DFT (PBEsol) run on Pb₃Cd₂Te₅ in C2/m, (100) face, 6.4 Å slab finished: ionization energy = 4.7 eV
r2SCAN+rVV10 run on ordered Sn₀.₅Ge₀.₅ in C2/m, (100) face, 10.7 Å slab (remark: doubtful: it includes the strain energy of another functional's geometry) finished: surface formation energy = 0.6 J m-2
DFT (PBE) run on TaMoN₂ in P3m1, (112̄0) face, 6.1 Å slab finished: calculated Eg = 0.0 eV
r2SCAN+D4 run on monoclinic NaOH in P21/m, (010) surface, 5.1 Å film finished: electron affinity = 1.4 eV
DFT (PBE) run on chalcopyrite CuGaSe₂ in I4̄2d finished: lattice parameter a = 5.688 angstrom, c-axis length = 11.29 angstrom, ρ = 5.296 g/cm³, mean nearest-neighbour distance = 2.446 angstrom, separation of the closest pair of atoms = 2.436 angstrom; vs measured: a = 5.61, c = 11 Å (chalcopyrite, 298 K), density 5.57 g/cm³ (chalcopyrite, 298 K)
DFT (PBEsol) run on NaTaN₂ in R3̄m, neutral Na monovacancy, 28 atoms per supercell, pure elements as reference (remark: doubtful) finished: formation energy = 2.6 eV
DFT (r2SCAN) run on CuBiOTe in P4/nmm, (100) face, 4.0 Å slab (remark: doubtful: it includes the strain energy of another functional's geometry) finished: surface formation energy = 0.3 J m-2
DFT (PBE) run on ordered Mg₀.₅Zn₁.₅SnO₄ in Pm finished: formation energy from the elements = -1.6 eV atom⁻¹
DFT (LDA) run on CoNiGeSi in Pmc21, (010) surface, 5.8 Å film (remark: doubtful: it includes the strain energy of another functional's geometry) finished: surface formation energy = 2.5 J m-2
DFT (r2SCAN) run on ordered ScGa₀.₅Al₀.₅O₃ in R3, neutral Al monovacancy, 40-atom supercell finished: total magnetization of the cell = 3 μ_B, largest single-site spin moment (m_max) = 0.535 μ_B
DFT (PBEsol) run on Ti₂CN in R3̄m, F incorporated on the N sublattice, 1/7 substitution finished: ΔE_sub = -0.6 eV
DFT (LDA) run on L11 NiCu in R-3m, (10-10) surface, 4.9 Å film finished: electron work function = 5.1 eV
rev-vdW-DF2 run on Sn2S3Se in C2/m, sheet, 2 layers finished: electron affinity = 5.5 eV
HSE06@PBE run on SnO₂ in P3̄m1, ultrathin sheet, 2-layer stack finished: electron affinity = 5.8 eV; vs measured: SnO2 (P42/mnm): electron affinity 4.3 eV
HSEsol run on As₄P₃I₃ in Cm (remark: doubtful: the gap is so narrow that the bands may be crossed or inverted) finished: calculated Eg = 0.1 eV
DFT (PBEsol) run on ZrTa2C3 in P-3m1, (10-10) surface, 5.5 Å film finished: DOS within ~0.2 eV of EF = 0.548 states/eV per atom
DFT (PBEsol) run on B₂NP in R3m, Ge incorporated on the P sublattice, 1/7 substitution finished: lattice parameter a = 2.883 angstrom, c-axis length = 14.62 angstrom, average distance from the dopant site to its 4 nearest neighbors = 1.966 angstrom, volume change per atom = 0.733 %
DFT (PBEsol) run on TiVGe₂Si₂ in C2, (100) face, 4.2 Å slab finished: electron work function = 4.4 eV
PW91 run on CuZn2InSe4 in I-42m, neutral Cu vacancy, 32-atom cell finished: calculated widest band gap in the vicinity of the Fermi level = 0.672 eV, calculated ε(lowest unoccupied) − ε(highest occupied) = 0.000 eV
SevenNet-l3i5 (machine-learned potential) run on Ga₄N₂PAs in P3m1, neutral Ga monovacancy (next to 3 N), 32 atoms per supercell, pure elements as reference finished: formation energy = 2.3 eV
DFT (PBEsol) run on ScCuSi in P31m finished: lattice parameter a = 6.329 angstrom, c-axis length = 3.910 angstrom
DFT (r2SCAN) run on ordered In₀.₅Ga₀.₅P₀.₅As₀.₅ in Pm finished: incompressibility = 70 GPa
PET-OMat-S (machine-learned potential) run on PdNiGaAl in P4mm finished: C44 = 68.84 GPa, Hill-averaged Poisson ratio = 0.358, aggregate compressional wave velocity VP = 5.031 km/s, isotropic aggregate VS = 2.366 km/s, θD from the mean sound velocity = 333.0 K
DFT (PBEsol) run on antiperovskite Fe₃AlC (remark: doubtful) finished: Voigt–Reuss–Hill shear modulus = 141.6 GPa, aggregate Young's modulus Y (VRH) = 336.6 GPa, C12 = 40.44 GPa, C44 = 108.3 GPa, Hill-averaged Poisson ratio = 0.189, aggregate compressional wave velocity VP = 7.357 km/s
DFT (PBE) run on ordered Hf₀.₅Zr₀.₅GeO₄ in I4̄, Bi incorporated on the Ge sublattice (site 2 of 2), 1/4 substitution finished: ΔE_sub = 3.5 eV
AM05 run on B₁₂AsP in R3m, Si incorporated on the B sublattice (site 1 of 4), 1/48 substitution (remark: doubtful: it includes the strain energy of another functional's geometry) finished: ΔE_sub = 3.8 eV
DFT (PBE) run on ordered NbAs₀.₅P₀.₅ in Pmm2 (remark: doubtful: it includes the strain energy of another functional's geometry) finished: formation energy from the elements = -0.8 eV atom⁻¹
SevenNet-l3i5 (machine-learned potential) run on BaPbTi₂O₆ in Imm2 finished: V/N = 13 Å^3/atom
DFT (PBE) run on ordered MgS₀.₆Se₀.₄ in Cm, (010) face, 4.1 Å slab finished: electron affinity = 3.2 eV
DFT (r2SCAN) run on ordered Sn₀.₅Ge₀.₅Se in Pmc2₁, neutral Se monovacancy (next to 1 Ge and 2 Sn), 32 atoms per supercell, pure elements as reference (remark: doubtful: it includes the strain energy of another functional's geometry) finished: formation energy = 2.4 eV
r2SCAN+rVV10 run on ordered Mg₀.₈Zn₀.₂O in C2/m (remark: doubtful: it includes the strain energy of another functional's geometry) finished: formation energy from the elements = -2.7 eV atom⁻¹
DFT (PBE) run on In5GaAs4N2 in P1 finished: formation energy from the elements = -0.1 eV atom⁻¹